Relaxed structures from a DFT study of these cases:
- a layer of atomic N on the Ru(10-10) surface; 10.1 N atoms/nm²
- subsurface interstitial N under the Ru(10-10) surface
- inward diffusion of N at the Ru(10-10) surface
- outward diffusion of N at the Ru(10-10) surface
- the transition state for diffusion of N into the Ru(10-10) surface

They can include metastable forms, forms that only their symmetry keeps from distorting, and reference structures, such as a clean host or a free molecule. Many lattices were held, and may come from another functional. Learned potentials proposed many of the starting structures, and made any amorphous part.

A slab (7 N and 60 Ru atoms), relaxed in rev-vdW-DF2 with the first 18 atoms held:
67
Lattice="8.127 0 0 0 8.5463 0 0 0 23.7" pbc="T T F"
Ru 1.355 1.068 5.5
Ru 4.064 1.068 5.5
Ru 6.772 1.068 5.5
Ru 1.355 5.341 5.5
Ru 4.064 5.341 5.5
Ru 6.772 5.341 5.5
Ru 0 3.205 6.282
Ru 2.709 3.205 6.282
Ru 5.418 3.205 6.282
Ru 0 7.478 6.282
Ru 2.709 7.478 6.282
Ru 5.418 7.478 6.282
Ru 0 1.068 7.846
Ru 2.709 1.068 7.846
Ru 5.418 1.068 7.846
Ru 0 5.341 7.846
Ru 2.709 5.341 7.846
Ru 5.418 5.341 7.846
Ru 1.358 3.201 8.604
Ru 4.064 3.204 8.6
Ru 6.77 3.194 8.597
Ru 1.354 7.474 8.61
Ru 4.065 7.479 8.607
Ru 6.774 7.49 8.552
Ru 6.772 5.315 10.116
Ru 1.355 1.09 10.188
Ru 4.054 1.094 10.181
Ru 6.771 1.086 10.181
Ru 1.378 5.316 10.192
Ru 4.037 5.305 10.179
Ru 0.093 7.505 10.893
Ru 5.317 7.511 10.907
Ru 2.701 3.191 11.003
Ru 5.42 3.188 11.01
Ru 8.124 3.194 10.989
Ru 2.709 7.478 10.97
N 6.765 6.502 11.816
Ru 2.698 1.066 12.578
Ru 5.429 1.071 12.6
Ru 8.103 1.084 12.561
Ru 0.076 5.313 12.637
Ru 2.738 5.309 12.566
Ru 5.353 5.289 12.655
Ru 1.356 3.184 13.319
Ru 1.398 7.487 13.338
Ru 4.034 7.47 13.284
Ru 4.046 3.16 13.378
Ru 6.781 3.197 13.395
Ru 6.741 7.446 13.561
Ru 1.352 1.028 14.847
Ru 4.039 1.031 14.862
Ru 6.747 1.025 14.858
Ru 1.378 5.352 14.901
Ru 4.04 5.389 14.878
Ru 6.802 5.331 15.129
Ru 0.106 7.505 15.7
Ru 2.643 7.475 15.657
Ru 5.307 3.146 15.781
Ru 2.776 3.153 15.799
Ru 5.32 7.465 15.821
Ru 0.004 2.846 16.049
N 0.193 4.672 16.181
N 3.943 0.024 16.551
N 1.606 1.908 16.604
N 6.53 1.949 16.599
N 4.065 4.392 16.556
N 6.811 6.754 16.674

A slab (7 N and 60 Ru atoms), relaxed in rev-vdW-DF2 with the first 18 atoms held:
67
Lattice="8.127 0 0 0 8.5463 0 0 0 23.7" pbc="T T F"
Ru 1.355 1.068 5.5
Ru 4.064 1.068 5.5
Ru 6.772 1.068 5.5
Ru 1.355 5.341 5.5
Ru 4.064 5.341 5.5
Ru 6.772 5.341 5.5
Ru 0 3.205 6.282
Ru 2.709 3.205 6.282
Ru 5.418 3.205 6.282
Ru 0 7.478 6.282
Ru 2.709 7.478 6.282
Ru 5.418 7.478 6.282
Ru 0 1.068 7.846
Ru 2.709 1.068 7.846
Ru 5.418 1.068 7.846
Ru 0 5.341 7.846
Ru 2.709 5.341 7.846
Ru 5.418 5.341 7.846
Ru 1.355 3.203 8.617
Ru 4.064 3.208 8.608
Ru 6.771 3.19 8.56
Ru 1.357 7.48 8.597
Ru 4.062 7.482 8.596
Ru 6.771 7.489 8.591
Ru 6.776 5.368 10.115
Ru 1.361 1.035 10.187
Ru 4.051 1.04 10.19
Ru 6.77 1.05 10.183
Ru 1.378 5.374 10.185
Ru 4.027 5.366 10.176
Ru 0.104 3.164 10.914
Ru 5.309 3.168 10.899
Ru 2.704 3.2 11.004
Ru 2.707 7.49 10.991
Ru 5.421 7.494 10.996
Ru 8.121 7.493 10.984
N 6.761 4.167 11.796
Ru 0.004 1.074 12.588
Ru 2.698 1.069 12.602
Ru 5.435 1.08 12.599
Ru 2.733 5.344 12.558
Ru 5.312 5.345 12.622
Ru 0.075 5.376 12.603
Ru 1.369 7.491 13.339
Ru 4.073 7.489 13.288
Ru 6.754 7.49 13.332
Ru 1.393 3.214 13.364
Ru 4.024 3.169 13.393
Ru 6.79 3.215 13.543
Ru 1.309 1.021 14.884
Ru 4.054 1.04 14.883
Ru 6.811 1.018 14.881
Ru 1.321 5.387 14.888
Ru 4.041 5.439 14.885
Ru 6.773 5.434 14.963
Ru 2.697 7.492 15.656
Ru 2.746 3.203 15.772
Ru 5.392 3.189 15.769
Ru 8.104 3.246 15.806
Ru 0.088 7.43 15.851
Ru 5.385 7.573 15.902
N 0.006 5.229 16.341
N 1.425 2.088 16.515
N 6.668 2.057 16.542
N 4.08 4.376 16.523
N 3.865 0.086 16.587
N 6.789 7.65 17.012

A slab (7 N and 60 Ru atoms), relaxed in rev-vdW-DF2 with the first 18 atoms held:
67
Lattice="8.127 0 0 0 8.5463 0 0 0 23.7" pbc="T T F"
Ru 1.355 1.068 5.5
Ru 4.064 1.068 5.5
Ru 6.772 1.068 5.5
Ru 1.355 5.341 5.5
Ru 4.064 5.341 5.5
Ru 6.772 5.341 5.5
Ru 0 3.205 6.282
Ru 2.709 3.205 6.282
Ru 5.418 3.205 6.282
Ru 0 7.478 6.282
Ru 2.709 7.478 6.282
Ru 5.418 7.478 6.282
Ru 0 1.068 7.846
Ru 2.709 1.068 7.846
Ru 5.418 1.068 7.846
Ru 0 5.341 7.846
Ru 2.709 5.341 7.846
Ru 5.418 5.341 7.846
Ru 1.364 3.184 8.615
Ru 4.063 3.211 8.623
Ru 6.763 3.186 8.614
Ru 1.355 7.489 8.564
Ru 4.062 7.493 8.617
Ru 6.772 7.489 8.567
Ru 1.485 5.471 10.135
Ru 6.644 5.463 10.134
Ru 1.407 0.997 10.169
Ru 6.716 1.002 10.17
Ru 4.064 1.069 10.21
Ru 4.064 5.322 10.235
Ru 0.003 2.864 11.01
Ru 2.718 3.173 11.004
Ru 5.406 3.175 11.001
N 0.003 4.709 11.005
Ru 2.741 7.504 11.035
Ru 5.394 7.498 11.041
Ru 8.117 7.521 11.017
Ru 2.701 1.082 12.638
Ru 5.422 1.088 12.62
Ru 2.743 5.319 12.58
Ru 5.382 5.309 12.584
Ru 0 1.016 12.681
Ru 8.114 5.457 12.734
Ru 4.071 7.477 13.302
Ru 1.352 3.205 13.385
Ru 4.062 3.181 13.383
Ru 6.774 3.2 13.4
Ru 1.399 7.476 13.372
Ru 6.712 7.487 13.381
Ru 1.315 0.998 14.925
Ru 4.059 1.044 14.905
Ru 6.801 1.028 14.909
Ru 1.346 5.377 14.938
Ru 4.067 5.434 14.888
Ru 6.777 5.395 14.945
Ru 2.706 7.478 15.691
Ru 0.002 3.236 15.796
Ru 2.73 3.203 15.784
Ru 5.398 3.197 15.759
Ru 0.077 7.415 15.861
Ru 5.408 7.57 15.935
N 8.122 5.186 16.36
N 1.438 2.076 16.546
N 6.685 2.087 16.546
N 4.077 4.363 16.517
N 3.882 0.072 16.605
N 6.802 7.628 17.059

A slab (7 N and 60 Ru atoms), relaxed in rev-vdW-DF2 with the first 18 atoms held:
67
Lattice="8.127 0 0 0 8.5463 0 0 0 23.7" pbc="T T F"
Ru 1.355 1.068 5.5
Ru 4.064 1.068 5.5
Ru 6.772 1.068 5.5
Ru 1.355 5.341 5.5
Ru 4.064 5.341 5.5
Ru 6.772 5.341 5.5
Ru 0 3.205 6.282
Ru 2.709 3.205 6.282
Ru 5.418 3.205 6.282
Ru 0 7.478 6.282
Ru 2.709 7.478 6.282
Ru 5.418 7.478 6.282
Ru 0 1.068 7.846
Ru 2.709 1.068 7.846
Ru 5.418 1.068 7.846
Ru 0 5.341 7.846
Ru 2.709 5.341 7.846
Ru 5.418 5.341 7.846
Ru 1.357 3.203 8.605
Ru 4.063 3.207 8.6
Ru 6.77 3.203 8.604
Ru 1.353 7.477 8.598
Ru 4.063 7.481 8.596
Ru 6.774 7.477 8.595
Ru 1.349 1.067 10.185
Ru 4.06 1.07 10.185
Ru 6.775 1.068 10.186
Ru 1.354 5.341 10.184
Ru 4.062 5.335 10.181
Ru 6.777 5.339 10.184
Ru 0.004 3.21 10.97
Ru 2.708 3.198 10.977
Ru 5.416 3.199 10.966
Ru 2.709 7.485 10.968
Ru 5.419 7.479 10.964
Ru 8.123 7.469 10.955
Ru 0.001 1.118 12.518
Ru 0.001 5.325 12.549
Ru 2.73 5.321 12.527
Ru 5.396 5.316 12.52
Ru 2.707 1.079 12.581
Ru 5.417 1.077 12.553
Ru 4.065 7.479 13.236
Ru 1.362 3.219 13.339
Ru 4.064 3.196 13.338
Ru 6.759 3.215 13.333
Ru 6.729 7.449 13.285
Ru 1.392 7.451 13.281
N 0.005 8.056 14.689
Ru 6.779 0.992 14.84
Ru 4.099 5.439 14.826
Ru 1.32 1.001 14.898
Ru 4.07 1.048 14.854
Ru 1.363 5.394 14.908
Ru 6.821 5.352 14.852
Ru 2.786 7.451 15.645
Ru 2.772 3.234 15.732
Ru 5.413 3.214 15.713
Ru 8.085 3.212 15.719
Ru 5.379 7.497 15.928
N 0.02 5.17 16.328
Ru 8.095 7.15 16.373
N 6.672 2.032 16.474
N 1.478 2.136 16.476
N 4.118 4.395 16.478
N 3.888 0.14 16.56
N 6.479 7.273 17.316

A slab (7 N and 60 Ru atoms), relaxed in rev-vdW-DF2 with the first 18 atoms held:
67
Lattice="8.127 0 0 0 8.5463 0 0 0 23.7" pbc="T T F"
Ru 1.355 1.068 5.5
Ru 4.064 1.068 5.5
Ru 6.772 1.068 5.5
Ru 1.355 5.341 5.5
Ru 4.064 5.341 5.5
Ru 6.772 5.341 5.5
Ru 0 3.205 6.282
Ru 2.709 3.205 6.282
Ru 5.418 3.205 6.282
Ru 0 7.478 6.282
Ru 2.709 7.478 6.282
Ru 5.418 7.478 6.282
Ru 0 1.068 7.846
Ru 2.709 1.068 7.846
Ru 5.418 1.068 7.846
Ru 0 5.341 7.846
Ru 2.709 5.341 7.846
Ru 5.418 5.341 7.846
Ru 1.357 3.205 8.601
Ru 4.06 3.207 8.597
Ru 6.769 3.204 8.601
Ru 1.353 7.478 8.598
Ru 4.061 7.478 8.602
Ru 6.772 7.476 8.593
Ru 1.355 1.065 10.177
Ru 4.068 1.066 10.181
Ru 6.784 1.068 10.179
Ru 1.356 5.347 10.185
Ru 4.064 5.334 10.179
Ru 6.782 5.342 10.184
Ru 0.008 3.21 10.966
Ru 2.708 3.201 10.976
Ru 5.421 3.198 10.961
Ru 0.008 7.476 10.986
Ru 2.708 7.488 10.965
Ru 5.43 7.478 10.976
Ru 0.001 1.102 12.537
Ru 5.424 1.072 12.537
Ru 2.724 5.333 12.535
Ru 5.389 5.318 12.524
Ru 8.106 5.342 12.55
Ru 2.693 1.065 12.572
Ru 4.072 7.466 13.239
Ru 1.365 3.24 13.306
Ru 4.071 3.179 13.329
Ru 6.77 3.184 13.286
Ru 6.735 7.469 13.274
Ru 1.33 7.458 13.354
Ru 4.097 1.036 14.832
Ru 6.786 1.009 14.796
Ru 1.346 1.068 14.844
Ru 6.774 5.329 14.805
Ru 4.099 5.434 14.835
Ru 1.317 5.342 14.901
N 0.881 7.792 15.375
Ru 2.798 7.479 15.623
Ru 8.092 3.121 15.719
Ru 2.769 3.209 15.734
Ru 5.396 3.163 15.707
Ru 5.422 7.562 15.863
N 8.08 5.013 16.317
N 6.651 1.993 16.481
N 1.475 2.112 16.512
N 4.116 4.371 16.475
Ru 7.782 6.913 16.536
N 3.91 0.13 16.562
N 6.427 7.678 17.445

A slab (7 N and 60 Ru atoms), relaxed in rev-vdW-DF2 with the first 18 atoms held:
67
Lattice="8.127 0 0 0 8.5463 0 0 0 23.7" pbc="T T F"
Ru 1.355 1.068 5.5
Ru 4.064 1.068 5.5
Ru 6.772 1.068 5.5
Ru 1.355 5.341 5.5
Ru 4.064 5.341 5.5
Ru 6.772 5.341 5.5
Ru 0 3.205 6.282
Ru 2.709 3.205 6.282
Ru 5.418 3.205 6.282
Ru 0 7.478 6.282
Ru 2.709 7.478 6.282
Ru 5.418 7.478 6.282
Ru 0 1.068 7.846
Ru 2.709 1.068 7.846
Ru 5.418 1.068 7.846
Ru 0 5.341 7.846
Ru 2.709 5.341 7.846
Ru 5.418 5.341 7.846
Ru 1.357 3.207 8.614
Ru 4.061 3.207 8.595
Ru 6.774 3.204 8.598
Ru 1.353 7.473 8.61
Ru 4.05 7.47 8.596
Ru 6.784 7.469 8.595
Ru 1.346 1.078 10.193
Ru 4.022 1.077 10.167
Ru 6.808 1.078 10.171
Ru 1.351 5.342 10.203
Ru 4.06 5.313 10.18
Ru 6.778 5.314 10.184
Ru 5.418 7.593 10.813
Ru 5.414 3.126 10.91
Ru 0.007 3.207 10.992
Ru 2.704 3.207 10.99
Ru 0.003 7.466 10.99
Ru 2.692 7.481 10.977
N 5.458 6.839 12.534
Ru 0.024 1.092 12.562
Ru 2.669 1.09 12.591
Ru 5.437 1.1 12.607
Ru 5.412 4.992 12.551
Ru 0.004 5.315 12.565
Ru 2.736 5.316 12.561
Ru 1.361 3.229 13.343
Ru 1.369 7.46 13.286
Ru 4.012 3.13 13.413
Ru 6.835 3.157 13.403
Ru 3.955 7.582 13.37
Ru 6.902 7.567 13.479
Ru 1.306 0.999 14.89
Ru 4.053 1.055 14.933
Ru 6.822 1.082 14.941
Ru 1.344 5.392 14.9
Ru 4.076 5.412 14.879
Ru 6.8 5.371 14.901
Ru 2.725 7.486 15.667
Ru 0.036 3.246 15.764
Ru 2.731 3.199 15.776
Ru 5.38 3.213 15.784
Ru 0.028 7.405 15.879
Ru 5.402 7.568 15.933
N 8.124 5.225 16.323
N 1.433 2.058 16.521
N 4.044 4.386 16.523
N 3.892 0.089 16.633
N 6.689 2.133 16.566
N 6.78 7.606 17.101

A slab (7 N and 60 Ru atoms), relaxed in rev-vdW-DF2 with the first 18 atoms held:
67
Lattice="8.127 0 0 0 8.5463 0 0 0 23.7" pbc="T T F"
Ru 1.355 1.068 5.5
Ru 4.064 1.068 5.5
Ru 6.772 1.068 5.5
Ru 1.355 5.341 5.5
Ru 4.064 5.341 5.5
Ru 6.772 5.341 5.5
Ru 0 3.205 6.282
Ru 2.709 3.205 6.282
Ru 5.418 3.205 6.282
Ru 0 7.478 6.282
Ru 2.709 7.478 6.282
Ru 5.418 7.478 6.282
Ru 0 1.068 7.846
Ru 2.709 1.068 7.846
Ru 5.418 1.068 7.846
Ru 0 5.341 7.846
Ru 2.709 5.341 7.846
Ru 5.418 5.341 7.846
Ru 1.357 3.203 8.608
Ru 4.062 3.209 8.598
Ru 6.769 3.204 8.606
Ru 1.357 7.476 8.596
Ru 4.063 7.477 8.594
Ru 6.772 7.479 8.595
Ru 1.354 1.069 10.183
Ru 4.062 1.07 10.176
Ru 6.771 1.073 10.182
Ru 1.353 5.338 10.189
Ru 4.065 5.339 10.181
Ru 6.775 5.343 10.189
Ru 0.003 3.207 10.973
Ru 2.705 3.196 10.975
Ru 5.416 3.2 10.968
Ru 0.001 7.477 10.957
Ru 2.709 7.485 10.969
Ru 5.421 7.489 10.954
Ru 8.119 1.1 12.541
Ru 0.013 5.345 12.531
Ru 2.726 5.318 12.545
Ru 5.396 5.3 12.507
Ru 2.702 1.079 12.576
Ru 5.427 1.096 12.561
Ru 4.047 7.489 13.235
Ru 1.357 3.219 13.322
Ru 6.774 3.22 13.323
Ru 1.368 7.466 13.259
Ru 6.791 7.49 13.263
Ru 4.059 3.178 13.362
N 5.447 6.845 14.714
Ru 1.299 1.004 14.819
Ru 6.771 1.033 14.825
Ru 4.058 1.021 14.917
Ru 1.341 5.443 14.893
Ru 4.059 5.442 14.873
Ru 6.822 5.44 14.886
Ru 2.727 3.169 15.725
Ru 5.361 3.184 15.707
Ru 8.11 3.185 15.723
Ru 2.652 7.531 15.668
Ru 0.059 7.536 15.82
N 0.011 5.046 16.271
Ru 5.445 7.819 16.369
N 1.434 2.046 16.47
N 6.664 2.093 16.487
N 4.031 4.345 16.485
N 3.76 0.125 16.695
N 7.094 7.821 17.221
